Simulation summary

compound & symmetry & case & theory & calculated band gap [eV] & observed \\
\hline
AlN & F-43m & (110) surface, 7.7 Å film & DFT-PBEsol & 2.3 & bulk AlN (zinc blende, F-43m): band gap = 5.34 eV (indirect) \\